[r²SCAN+rVV10] Na2PuBr6 (Pnnm, orthorhombic): formation energy per atom = -1.68 eV/atom